{"compound": "interstitial H in a stack of monoclinic HfO2(010) between TiN(001) electrodes with 3.7 more O per nm²", "system": "2.7 Å inside the electrode from interface 1, 9.4×10¹³ per cm²", "method": "LAK", "remark": "one site in one model; only its sign was checked against measurements", "change in the barrier to electrons at the gate electrode (positive when the effective work function goes up) [eV]": -0.02}
{"compound": "extra O atom at an interstitial site in a stack of monoclinic HfO2(010) between Pt(111) electrodes", "system": "1.9 angstrom from the electrode's outer atomic plane at interface no. 1, 9.4×10¹³ per square centimetre", "method": "DFT-r2SCAN", "remark": "one site in one model; only its sign was checked against measurements", "change in the barrier to electrons at the gate electrode (positive when the effective work function goes up) [eV]": 0.22}
{"compound": "C in place of N in the TiN(111)/Hf0.5Zr0.5O2 (orthorhombic)/TiN(111) heterostructure with a surplus of 5.6 O per nm²", "system": "6-fold Ti-coordinated site in the electrode, 1.1 Å from interface 1, 6.3×10¹³ cm⁻²", "method": "DFT-PBEsol", "remark": "one site in one model; the oxide holds a little charge at the Fermi level; only its sign was checked against measurements", "change in the barrier to electrons at the gate electrode (positive when the effective work function goes up) [eV]": 0.00}
{"compound": "Al on Ti's site in a stack of amorphous HfO2 and amorphous SiO2 between TiN(001) electrodes with 1.7 more O per nm²", "system": "in the electrode's outer plane at interface 1 (with the amorphous HfO2), at a site bonded to 5 N + 1 O, 8.6×10¹³ per cm²", "method": "DFT-HSE06", "remark": "one site in one model; only its sign was checked against measurements", "change in the barrier to electrons at the gate electrode (positive when the effective work function goes up) [eV]": -0.05}
{"compound": "O on N's site in a stack of amorphous Al2O3 between TiN(001) electrodes with 5.2 more O per nm²", "system": "4.3 Å inside the electrode from interface 1, at a site bonded to 6 Ti, 8.6×10¹³ per cm²", "method": "DFT-PBEsol", "remark": "one site in one model; only its sign was checked against measurements", "change in the barrier to electrons at the gate electrode (positive when the effective work function goes up) [eV]": -0.05}
{"compound": "Al on Ru's site in a stack of amorphous HfO2 between Ru(0001) electrodes", "system": "outermost electrode layer at interface 1, site coordinated by 1 Hf + 9 Ru, 10.5×10¹³ cm⁻²", "method": "DFT-r2SCAN", "remark": "one site in one model; only its sign was checked against measurements", "change in the barrier to electrons at the gate electrode (positive when the effective work function goes up) [eV]": -0.06}
{"compound": "O_N substitution in the TiN(001)/amorphous Ta2O5/TiN(001) sandwich containing 5.2 extra O per nm²", "system": "electrode termination layer at interface 1, number of Ti neighbours = 5, sheet density 8.6×10¹³/cm²", "method": "DFT-HSE06", "remark": "one site in one model; only its sign was checked against measurements", "change in the barrier to electrons at the gate electrode (positive when the effective work function goes up) [eV]": 0.00}
{"compound": "N vacancy in a sandwich of monoclinic ZrO2(010) between TiN(001) electrodes", "system": "6-fold Ti-coordinated site in the electrode, 4.2 Å from interface 1, 9.2×10¹³ cm⁻²", "method": "DFT-PBEsol", "remark": "one site in one model; the oxide holds a little charge at the Fermi level; only its sign was checked against measurements", "change in the barrier to electrons at the gate electrode (positive when the effective work function goes up) [eV]": -0.01}
{"compound": "La replacing Al in the TaN(001) / a-Al2O3 / TaN(001) stack with 4.8 O atoms per nm² in excess", "system": "2.6 Å from the outermost electrode plane at interface 1, site bonded to 4 O, 8.0×10¹³ cm⁻²", "method": "DFT-PBEsol", "remark": "one site in one model; includes a wider rearrangement of the stack; only its sign was checked against measurements", "change in the barrier to electrons at the gate electrode (positive when the effective work function goes up) [eV]": 0.32}
{"compound": "interstitial N in the stack Ru(0001)/amorphous SiO2/Ru(0001), with 1.1 additional O/nm²", "system": "1.0 angstrom from the electrode's outer atomic plane at interface no. 1, 10.5×10¹³ per square centimetre", "method": "DFT-PBEsol", "remark": "one site in one model; only its sign was checked against measurements", "change in the barrier to electrons at the gate electrode (positive when the effective work function goes up) [eV]": 0.04}
{"compound": "C vacancy in a stack of monoclinic HfO2(001) between TaC(001) electrodes", "system": "6-fold Ta-coordinated site in the electrode, 4.4 Å from interface 1, 7.5×10¹³ cm⁻²", "method": "DFT-r2SCAN", "remark": "one site in one model; only its sign was checked against measurements", "change in the barrier to electrons at the gate electrode (positive when the effective work function goes up) [eV]": -0.01}
{"compound": "Si on Mo's site in a stack of monoclinic HfO2(010) between Mo(110) electrodes with 5.6 more O per nm²", "system": "outermost electrode layer at interface 1, site coordinated by 9 Mo + 2 O, 9.4×10¹³ cm⁻²", "method": "DFT-PBEsol", "remark": "one site in one model; includes another atom's leaving its site; another form of the defect shifts it differently; includes a wider rearrangement of the stack; only its sign was checked against measurements", "change in the barrier to electrons at the gate electrode (positive when the effective work function goes up) [eV]": -0.01}
{"compound": "Ti on Hf's site in a stack of monoclinic HfO2(001) between Ti3AlC(001) electrodes", "system": "3.0 Å from the electrode's outer plane at interface 1, at a site bonded to 6 O, 7.5×10¹³ per cm²", "method": "DFT-r2SCAN", "remark": "one site in one model; another form of the defect shifts it differently; only its sign was checked against measurements", "change in the barrier to electrons at the gate electrode (positive when the effective work function goes up) [eV]": 0.18}
{"compound": "Mo vacancy in a stack of amorphous Al2O3 between Mo(110) electrodes", "system": "14-fold Mo-coordinated site in the electrode, 4.4 Å from interface 1, 8.9×10¹³ cm⁻²", "method": "DFT-PBEsol", "remark": "one site in one model; only its sign was checked against measurements", "change in the barrier to electrons at the gate electrode (positive when the effective work function goes up) [eV]": 0.05}
{"compound": "Al-for-Ta substitution in the TaN(001)/a-HfO2/TaN(001) stack", "system": "outermost electrode layer at interface 1, site coordinated by 5 N + 1 O, 8.0×10¹³ cm⁻²", "method": "DFT-HSE06", "remark": "one site in one model; only its sign was checked against measurements", "change in the barrier to electrons at the gate electrode (positive when the effective work function goes up) [eV]": -0.05}
{"compound": "O vacancy in an W(110)–a-HfO2–W(110) sandwich containing 6.2 surplus O atoms per nm²", "system": "site coordinated to 1 Hf and 3 W, 1.4 Å from the electrode's surface plane at interface 2, 8.8×10¹³ cm⁻²", "method": "DFT-PBEsol", "remark": "one site in one model; only its sign was checked against measurements", "change in the barrier to electrons at the gate electrode (positive when the effective work function goes up) [eV]": 0.09}
{"compound": "La-for-Si substitution in the Mo(110)/a-SiO2/Mo(110) stack (excess O: 1.8 nm⁻²)", "system": "within the amorphous SiO2 layer, d = 3.9 Å from the electrode's outermost plane, interface 1, 4 O neighbours, 8.9×10¹³ cm^-2", "method": "DFT-PBEsol", "remark": "one site in one model; the defect moves or rebonds away from this site; includes a wider rearrangement of the stack; only its sign was checked against measurements", "change in the barrier to electrons at the gate electrode (positive when the effective work function goes up) [eV]": 0.49}
{"compound": "W vacancy in a stack of orthorhombic Hf0.5Zr0.5O2 between W(001) electrodes", "system": "outermost electrode layer at interface 1, site coordinated by 2 Hf + 8 W, 7.5×10¹³ cm⁻²", "method": "LAK", "remark": "one site in one model; the defect moves or rebonds away from this site; only its sign was checked against measurements", "change in the barrier to electrons at the gate electrode (positive when the effective work function goes up) [eV]": 0.27}
{"compound": "interstitial hydrogen in a stack of amorphous Al2O3 sandwiched between Ru(0001) electrodes", "system": "1.1 angstrom from the electrode's outer atomic plane at interface no. 1, 10.5×10¹³ per square centimetre", "method": "DFT-HSE06", "remark": "one site in one model; run without spin; only its sign was checked against measurements", "change in the barrier to electrons at the gate electrode (positive when the effective work function goes up) [eV]": 0.02}